When the (11-20) surface of YNiIn [P-62m] (no spin) is calculated with r²SCAN, the surface energy per unit area is 1.36 J/m².

We ran r²SCAN on the (311) surface of Mg6GeO8 [Fm-3m] (remark: may be polar) and found that its surface energy per unit area is 2.16 J/m².

When the (102) surface plane of cotunnite-type BaCl2 is calculated with r²SCAN+rVV10, the surface energy per unit area is 0.45 J/m².

When the (110) surface of Ca3Ni4Si4 [I-43m] (no spin) is calculated with r²SCAN, the surface energy per unit area is 1.30 J/m².